A nanosheet of LuScS<sub>2</sub>Br<sub>2</sub> (space group Pmm2) (1 ML) was studied in optB88-vdW (remark: doubtful), where its ionization potential equals 6.66 eV.
Within HSE, a (10-11)-oriented surface of Hf<sub>3</sub>N<sub>4</sub> (space group R-3m) (film 14.6 angstroms in thickness) is found to have an ionization potential of 5.82 eV.
Within HSE, the (100) surface of Cs3Ag2Cl3Br2 (space group I4/mmm) (5.1 Å film) is found to have an ionization potential of 6.23 eV.
Within r²SCAN, the (11-20) surface of LiBeAs (space group P63mc) (7.7 Å film) is found to have an ionization potential of 4.11 eV.
A (110)-oriented surface of FeBi<sub>2</sub>F<sub>8</sub> (space group C2/m) (film 11.5 angstroms in thickness) was studied in GGA-PBEsol, where its ionization potential equals 3.73 eV.
Within r²SCAN, a sheet of ZnBi2F12 is found to have an ionization potential of 10.93 eV.
Within HSE, a (100)-oriented surface of CsGdTe<sub>4</sub> (space group P4/nbm) (film 10.2 angstroms in thickness) is found to have an ionization potential of 4.80 eV.
Within WC, a (010)-oriented surface of Li<sub>2</sub>TaO<sub>3</sub> (space group C2/m) (film 13.2 angstroms in thickness) is found to have an ionization potential of 3.54 eV.
A neutral sulfur-on-selenium antisite (next to 1 Pt and 2 Sn) in a sheet of SnPtS<sub>2</sub>Se<sub>2</sub> (36-atom simulation cell) was studied in GGA-PBEsol (remark: doubtful), where its ionization potential equals 5.49 eV.
Within HSE, a (100)-oriented surface of ordered K<sub>0.2</sub>Na<sub>0.8</sub>I (space group Immm) (film 9.2 angstroms in thickness) is found to have an ionization potential of 6.25 eV.
Within HSE, a nanosheet of ordered In<sub>0.25</sub>Ga<sub>0.75</sub>Se (remark: doubtful) is found to have an ionization potential of 6.41 eV.
Within GGA-PBEsol, a (001)-oriented surface of AlNbO<sub>4</sub> (space group P2/c) (film 9.7 angstroms in thickness) is found to have an ionization potential of 6.81 eV.
A (010)-oriented surface of Sr<sub>2</sub>CdO<sub>3</sub> (space group Immm) (film 10.1 angstroms in thickness) was studied in GGA-PBEsol, where its ionization potential equals 4.01 eV.
Within r²SCAN+D3(BJ), the (100) surface of RuNbO4 (space group P-421m) (9.6 Å film) is found to have an ionization potential of 6.32 eV.
A (010)-oriented surface of BaAgSbSe<sub>3</sub> (space group P2<sub>1</sub>/m) (film 4.2 angstroms in thickness) was studied in optB88-vdW, where its ionization potential equals 4.67 eV.
Within DFT-LDA, a (100)-oriented surface of ordered Zr<sub>0.5</sub>Ti<sub>0.5</sub>O<sub>2</sub> (space group P-42<sub>1</sub>m) (film 9.4 angstroms in thickness) is found to have an ionization potential of 7.74 eV.
Within HSE, a (001)-oriented surface of KMnF<sub>3</sub> (space group P2<sub>1</sub>/m) (film 8.8 angstroms in thickness) (remark: not the ground state) is found to have an ionization potential of 5.53 eV.
Within GGA-PBEsol, a (110)-oriented surface of Rb<sub>2</sub>VF<sub>2</sub>Cl<sub>4</sub> (space group C2/m) (film 22.4 angstroms in thickness) is found to have an ionization potential of 5.48 eV.
Within DFT-LDA, a (100)-oriented surface of Mg<sub>2</sub>Sn<sub>2</sub>GeO<sub>8</sub> (space group C2/m) (film 5.0 angstroms in thickness) is found to have an ionization potential of 7.14 eV.
Within r²SCAN, a (010)-oriented surface of BaAs<sub>3</sub> (space group P2<sub>1</sub>/c) (film 7.8 angstroms in thickness) is found to have an ionization potential of 3.87 eV.
Within mBEEF, a (11-20)-oriented surface of Ge<sub>5</sub>Si<sub>4</sub>C (space group R3m) (film 3.8 angstroms in thickness) is found to have an ionization potential of 5.00 eV.
Within HSE03, a (110)-oriented surface of Ta<sub>2</sub>S<sub>3</sub> (space group P2<sub>1</sub>/m) (film 5.7 angstroms in thickness) (remark: doubtful: this k-mesh is coarse for a metal) is found to have an ionization potential of 4.60 eV.
A (100)-oriented surface of KCuO<sub>2</sub> (space group Cmcm) (film 8.9 angstroms in thickness) was studied in HSEsol, where its ionization potential equals 4.95 eV.
Within SCAN+rVV10, a (010)-oriented surface of Mg<sub>6</sub>S<sub>5</sub>Se (space group C2/m) (film 5.5 angstroms in thickness) is found to have an ionization potential of 4.82 eV.